DFT results

monoclinic Mn(NH3)2F2 in C2/m by r2SCAN+U+rVV10 => EFG tensor eigenvalue V_zz for Mn -5.09 ×10²¹ V/m², Mn quadrupolar asymmetry parameter η_Q 0.88, absolute value of eQV_zz/h at the manganese nucleus 40.6 MHz, highest ν_NQR(Mn) 11.0 MHz, EFG tensor eigenvalue V_zz for N -6.08 ×10²¹ V/m², N quadrupolar asymmetry parameter η_Q 0.15
monoclinic Ca2Pt2Zn3 in C2/m by DFT-r2SCAN => volume 19.6 A^3/atom
orthorhombic Sc4RhZn3 in Pmmm by DFT-r2SCAN => elastic tensor component C44 26.3 GPa, elastic tensor component C55 71.2 GPa, elastic tensor component C66 71.9 GPa
hexagonal Ti4GaSnN2 in P-6m2 by DFT-r2SCAN => ⟨ε_2^inter⟩ (800–2500 nm) 34
monoclinic La4Ga2P in C2/m by DFT-r2SCAN => average volume of lanthanum atoms by Bader partitioning 28.2 Å^3, average volume of gallium atoms by Bader partitioning 33.6 Å^3, average volume of phosphorus atoms by Bader partitioning 31.2 Å^3
TiV3Ru4 in Pmmm by DFT-r2SCAN => ρλ figure of merit along the worst transport axis 12.4 ×10⁻¹⁶ Ω m², current spin polarisation P 20 %
Sr3LuIrO6 in R-3c by DFT-r2SCAN => r2SCAN-calculated gap in the absence of spin-orbit effects 2.82 eV
monoclinic Ba2Ca(VO)2(PO4)4 in Pc by DFT-r2SCAN => average volume of barium atoms by Bader partitioning 24.3 Å^3, average volume of calcium atoms by Bader partitioning 11.7 Å^3, average volume of vanadium atoms by Bader partitioning 6.5 Å^3, average volume of phosphorus atoms by Bader partitioning 2.8 Å^3, average volume of oxygen atoms by Bader partitioning 15.1 Å^3
orthorhombic Li6Sr3Pb5 in Immm by DFT-r2SCAN => ε_2 at 0.5 eV excluding the intraband (Drude) term 31, ε_2 at 0.75 eV excluding the intraband (Drude) term 26, ε_2 at 1 eV excluding the intraband (Drude) term 19, ε_2 at 1.25 eV excluding the intraband (Drude) term 15, ε_2 at 1.5 eV excluding the intraband (Drude) term 14, ε_2 at 2 eV excluding the intraband (Drude) term 17
triclinic C16H19BrN2O in P-1 by r2SCAN+rVV10 => average volume of carbon atoms by Bader partitioning 8.9 Å^3, average volume of hydrogen atoms by Bader partitioning 6.4 Å^3, average volume of oxygen atoms by Bader partitioning 17.3 Å^3, average volume of nitrogen atoms by Bader partitioning 10.6 Å^3, average volume of bromine atoms by Bader partitioning 34.5 Å^3
tetragonal Sc5ZnGa4 in P4/mmm by DFT-r2SCAN => average volume of scandium atoms by Bader partitioning 12.2 Å^3, average volume of zinc atoms by Bader partitioning 23.5 Å^3, average volume of gallium atoms by Bader partitioning 25.2 Å^3
monoclinic K2Pm2ZrS6 in C2/m by r2SCAN+rVV10 => average volume of potassium atoms by Bader partitioning 21.7 Å^3, average volume of promethium atoms by Bader partitioning 18.3 Å^3, average volume of zirconium atoms by Bader partitioning 12.7 Å^3, average volume of sulfur atoms by Bader partitioning 34.0 Å^3